Simulation summary

Fe₁₇Mn₁₂ [I4̄3m] by DFT (r2SCAN) (remark: not an altermagnet) => spin polarisation of a current along its best direction 0.00 %, largest altermagnetic splitting 0.00 eV, mean altermagnetic splitting 0.000 eV
Co₂KSe₂ [I4/mmm] by DFT (PBEsol) => energy of formation -0.5 eV/atom